formula; space group; system; method; shortest Ti-N distance (among the unstrained crystal's neighbours, at the highest stress) [Å]; longest Ti-N distance (among the unstrained crystal's neighbours, at the highest stress) [Å]
tetragonal Ti2N (dititanium nitride); P4_2/mnm; anti-rutile-type structure, in shear on (010) along [001], other stresses relaxed; r²SCAN; 1.99; 2.17